DFT results

formula, system, theory, remark, result
isolated Ru adatom on W(110) with 25% Sn in the top layer, -, RPBE, the same calculation in r2SCAN+rVV10 missed its lab check on metal adatoms; the added element's arrangement is assumed, adsorption energy referenced to the isolated gas-phase atom (negative if bound) -5.269 eV
reaction dmpd* → CH3C(CH2)CHC(CH2)CH2* + H* on Ru(10-15), "dmpd: 2,4-dimethylpentadienyl", harmonic transition-state theory on RPBE//rev-vdW-DF2, -, log10(k_f/s⁻¹) at 200 °C 4.6; log10(k_f/s⁻¹) at 300 °C 6.0; log10(k_f/s⁻¹) at 400 °C 7.1; log10 of the backward rate constant in site⁻¹ s⁻¹ at 300 °C and unit coverages 5.5